Crystal  Symmetry  System  Method  Surface energy [J m-2]
In3ScZr2 (100)  Cmmm, #65  film 13.2 angstroms in thickness  r2SCAN meta-GGA  1.23